Computed values

Task: estimate the r2SCAN meta-GGA result for a Ga atom (bonded to 5 O; to 4 O without the defect; 2.70 Å from the defect) at interstitial H (charge +1; as a hydroxyl; nearest metals Zn at 2.2 Å, Zn at 2.4 Å, In at 2.5 Å, Ga at 2.7 Å and Ga at 2.8 Å) in amorphous InGaZnO4 (remark: not checked against measurements; a learned potential made the glass; without the cell's charged background, about 0.2 eV higher per unit of positive charge; with the core hole its sign may differ).
Answer: initial-state Ga 1s binding-energy shift (relative to its element's mean in the defect-free film) -0.08 eV and initial-state Ga 1s binding-energy shift (relative to the same atom without the defect) -0.13 eV